Computed values

Task: estimate the CHGNet 0.3.0 (machine-learned potential) result for PbMn2O6 in P-31m (remark: not the ground state; without LO-TO splitting).
Answer: top optical phonon 531 cm-1